Tl3Nd3NpS8 (#166) by r2SCAN+rVV10 shifted to the HSE06 gap (remark: 4f levels left out) => computed blueshift of the absorption onset from the bandgap 0.96 eV, direct optical absorption onset E_onset at 10 μm⁻¹ 3.33 eV, direct absorption coefficient at 589 nm 0.013 per μm, photovoltaic efficiency limit of a 0.5 μm film from direct optical transitions 8.4 %
RbMgCd3Sb3 (#25) by r2SCAN+rVV10 shifted to the HSE06 gap => computed blueshift of the absorption onset from the bandgap 0.88 eV, direct optical absorption onset E_onset at 10 μm⁻¹ 1.86 eV, direct absorption coefficient at 589 nm 20 per μm, photovoltaic efficiency limit of a 0.5 μm film from direct optical transitions 8.6 %
RaLaCo2O5 (#12) by r2SCAN+U shifted to the HSE06 gap => computed blueshift of the absorption onset from the bandgap 0.52 eV, direct optical absorption onset E_onset at 10 μm⁻¹ 2.97 eV, direct absorption coefficient at 589 nm 0.00 per μm, photovoltaic efficiency limit of a 0.5 μm film from direct optical transitions 6.0 %
Sr2ScAlTe5 (#36) by r2SCAN+rVV10 shifted to the HSE06 gap => computed blueshift of the absorption onset from the bandgap 0.34 eV, direct optical absorption onset E_onset at 10 μm⁻¹ 2.70 eV, direct absorption coefficient at 589 nm 2.2 per μm, photovoltaic efficiency limit of a 0.5 μm film from direct optical transitions 18.4 %
Cd5Te4Se (P3m1) by r2SCAN+rVV10 shifted to the HSE06 gap => computed blueshift of the absorption onset from the bandgap 0.21 eV, direct optical absorption onset E_onset at 10 μm⁻¹ 2.96 eV, direct absorption coefficient at 589 nm 3.8 per μm, photovoltaic efficiency limit of a 0.5 μm film from direct optical transitions 27.5 %
CaNbF6 (#5) by r2SCAN shifted to the HSE06 gap => computed blueshift of the absorption onset from the bandgap 0.05 eV, direct optical absorption onset E_onset at 10 μm⁻¹ 8.06 eV, direct absorption coefficient at 589 nm 0.00 per μm, photovoltaic efficiency limit of a 0.5 μm film from direct optical transitions 4.3 %
Cs2ZnPo2 (Ibam) by r2SCAN+rVV10 shifted to the HSE06 gap => computed blueshift of the absorption onset from the bandgap 0.12 eV, direct optical absorption onset E_onset at 10 μm⁻¹ 2.89 eV, direct absorption coefficient at 589 nm 0.00 per μm, photovoltaic efficiency limit of a 0.5 μm film from direct optical transitions 16.1 %
BaUON2 (P4/mmm) by r2SCAN shifted to the HSE06 gap => computed blueshift of the absorption onset from the bandgap 0.28 eV, direct optical absorption onset E_onset at 10 μm⁻¹ 1.91 eV, direct absorption coefficient at 589 nm 16 per μm, photovoltaic efficiency limit of a 0.5 μm film from direct optical transitions 23.8 %
CsAlP2Se7 (#5) by r2SCAN+rVV10 shifted to the HSE06 gap => computed blueshift of the absorption onset from the bandgap 0.06 eV, direct optical absorption onset E_onset at 10 μm⁻¹ 2.86 eV, direct absorption coefficient at 589 nm 0.00 per μm, photovoltaic efficiency limit of a 0.5 μm film from direct optical transitions 11.8 %
CeAg2ZnF8 (#2) by r2SCAN shifted to the HSE06 gap => computed blueshift of the absorption onset from the bandgap 0.09 eV, direct optical absorption onset E_onset at 10 μm⁻¹ 2.05 eV, direct absorption coefficient at 589 nm 20 per μm, photovoltaic efficiency limit of a 0.5 μm film from direct optical transitions 22.7 %
SrPdVO5 (#2) by r2SCAN shifted to the HSE06 gap => computed blueshift of the absorption onset from the bandgap 0.04 eV, direct optical absorption onset E_onset at 10 μm⁻¹ 1.87 eV, photovoltaic efficiency limit of a 0.5 μm film from direct optical transitions 25.1 %
BaCdAsI (R-3m) by r2SCAN+rVV10 shifted to the HSE06 gap => computed blueshift of the absorption onset from the bandgap 0.55 eV, direct optical absorption onset E_onset at 10 μm⁻¹ 1.97 eV, direct absorption coefficient at 589 nm 11 per μm, photovoltaic efficiency limit of a 0.5 μm film from direct optical transitions 17.8 %